CuInSc2 (P4/mmm), pressurized to 1 GPa by PET-OMAD-S (machine-learned potential) => atomic volume 18.9 Å³/atom
Ga2GeTe (I-42d) by PBEsol => atomic volume 26.3 Å³/atom
Li2MgZnAs2 (P-4m2) by PBEsol => atomic volume 18.2 Å³/atom
C2SiTi (P3m1) by PBEsol => atomic volume 11.5 Å³/atom
Cu4PtTi (F-43m) by SG4 => atomic volume 12.5 Å³/atom
Na3O4Ta (C2/m) by r2SCAN => atomic volume 11.8 Å³/atom
Cu3Rh (P-6m2) by HSE06 => atomic volume 12.5 Å³/atom
Al5PSb4 (R3m) by PET-OMAD-S (machine-learned potential) => atomic volume 27.2 Å³/atom
MgHfAg2 (Fm-3m) by PBEsol => atomic volume 18.1 Å³/atom
C3NNbTi3 (Amm2) by AM05 => atomic volume 10.1 Å³/atom
AlNaSe2 (C2/c), (001) biaxial strain, ε = +1.6% by HISS => atomic volume 25.8 Å³/atom
Mo4Nb5Ta3 (I4/mmm) by optB88-vdW => atomic volume 17.3 Å³/atom